Computed values

- La3YPd12 [P4/mmm, #123]: DFT (r2SCAN) mean Bader atomic volume of lanthanum 18.0 Å3, mean Bader atomic volume of yttrium 13.4 Å3, mean Bader atomic volume of palladium 18.6 Å3
- BaMgZnIn2 [I-4m2, #119]: DFT (r2SCAN) mean Bader atomic volume of barium 29.5 Å3, mean Bader atomic volume of magnesium 9.4 Å3, mean Bader atomic volume of zinc 24.4 Å3, mean Bader atomic volume of indium 37.8 Å3